{"formula": "vacuum-separated Hf0.5Zr0.5O2 (001) slab containing 3 cation planes and constructed from the non-centrosymmetric orthorhombic structure (space group Pca2_1)", "case": "polarization along the c axis, alternating Hf/Zr layers, per 26 Å² surface cell: 2 adsorbed H2O per side, 1 H⁺ moved from the positive to the negative side", "xc": "r2SCAN on r2SCAN+rVV10 geometries", "remark": "not checked against measurements; sensitive to the arrangement of H", "E_vac(P+ face) − E_vac(P− face) [eV]": 0.45}